Calculated properties

AgLi₂F₄ (space group No. 15) | DFT-r2SCAN | heat of formation: -2.36 eV/atom
Ga₂In₂CuSb₂PTe₂ (space group No. 119) | r²SCAN+rVV10 | heat of formation: -0.25 eV/atom
Cu₅Pt₆As (space group No. 71) | DFT-r2SCAN | heat of formation: -0.20 eV/atom
LaAl3O6 (space group C2/c) | DFT-r2SCAN | heat of formation: -3.38 eV/atom
ordered GeSe₀.₂S₀.₈ (space group No. 14) | r²SCAN+rVV10 | heat of formation: -0.26 eV/atom
Lu2Rh3Ge (space group R-3m) | DFT-r2SCAN | heat of formation: -0.95 eV/atom
NaMg₂Si₃O₉H (space group No. 2) | DFT-r2SCAN | heat of formation: -2.78 eV/atom
Zn₆Pt₅ (space group No. 71) | DFT-r2SCAN | heat of formation: -0.57 eV/atom